Computed values

| Compound | Symmetry | Case | experiment | Theory | Remark | Result |
|---|---|---|---|---|---|---|
| CuPt-ordered In<sub>0.5</sub>Ga<sub>0.5</sub>Sb(11-20) surface | R3m | thickness t = 11.2 Å | bulk In0.5Ga0.5Sb (alloy, F-43m): band gap = 0.43 eV | r2SCAN+D4 | - | calculated electronic band gap 0.73 eV |
| ScCuS2 | P3m1 | (11-20) surface, 3.8 Å film | - | HSE06 | - | EA 3.27 eV |
| Hg2SiO4 | Fddd | - | - | LDA | - | formation energy -1.57 eV atom⁻¹ |
| tetragonal ZrOS | P4/nmm | (100) surface, 7.2 Å film | - | LDA | doubtful: it includes the strain energy of another functional's geometry | surface energy σ 1.54 J/m2 |
| Ta3S2 | Aem2 | Ti substituting for Ta (site 4 of 4), 1 in 24 | - | GGA-PBE | - | ΔE<sub>sub</sub> -0.36 eV |
| Si2GeSn | R3m | (11-20) surface, 8.2 Å film, hydrogen-capped | - | GGA-PBEsol | - | calculated lowest direct bandgap 1.038 eV |
| LiGeNO | Pca2<sub>1</sub> | - | - | GGA-PBE | doubtful: it includes the strain energy of another functional's geometry | formation energy -1.17 eV atom⁻¹ |
| FeCo(110) surface | Pm-3m | thickness t = 11.7 Å | - | LDA | - | electronic density of states near the Fermi level (within about 0.2 eV) 0.845 states/eV per atom; spin polarisation in the vicinity of the Fermi level -56.49 %; largest atomic spin magnetic moment 2.695 μ_B |
| Cd<sub>3</sub>S<sub>2</sub>Se | P3m1 | neutral sulfur vacancy (site 1 of 4), 36 atoms/cell | - | HSE06@PBE | - | calculated maximum gap around the Fermi energy 1.537 eV; calculated occupied-unoccupied gap 1.537 eV |
| ZnPb<sub>2</sub>O<sub>3</sub> | P4mm | indium-for-lead substitution (site 3 of 4), In doping level: 25% | - | PBE0 | doubtful | calculated maximum gap around the Fermi energy 1.043 eV |
| Be4SeS3 | P-43m | - | - | LAK | - | maximum zone-centre vibrational frequency of the computational cell 666.3 cm⁻¹; energy of mixing ΔE<sub>mix</sub> (reference states: BeSe and BeS, both in space group F-43m) 14.32 meV/atom |
| NiAs-type CuSn(11-20) surface | - | thickness t = 6.2 Å | - | GGA-PBE | - | WF 4.34 eV |
| rhombohedral GeBiSbTe4 | R3m | - | - | LDA | - | volume 30.4 Å3/atom |
| Ga2AsCl | Pmn21 | - | - | PET-OMat-S (machine-learned potential) | doubtful: the cell's symmetry or starting geometry may have kept it from a lower structure | formation energy -0.45 eV atom⁻¹ |
| ordered Mg<sub>0.5</sub>Zn<sub>0.5</sub>O | Pm | copper-for-magnesium substitution (site 3 of 3), substitution level 1/6 | - | GGA-PBEsol | - | total spin magnetic moment of the cell 0.997 μ_B; largest atomic spin magnetic moment 0.573 μ_B |
| ordered WSe<sub>1.5</sub>Te<sub>0.5</sub> | P2<sub>1</sub>/m | ultrathin sheet, 2 ML | - | PBE+D3(BJ) | - | EA 3.42 eV |